Calculated properties

ωB97M-V/SMD//B3LYP-D4 predicts that the aqueous cleavage of the Si-H bond of Si(SiH3)3-H (a cluster model of silicon) by water (3 further explicit waters, in pure water, associative path) (remark: this method missed its lab check; in ωB97M-V/SMD it lies below a neighboring minimum, so is no barrier from that side) has a Gibbs free energy of the first transition state (Si-O bond formation and 2 H transfers) relative to the separated reactants at 25 °C of 123.5 kJ/mol.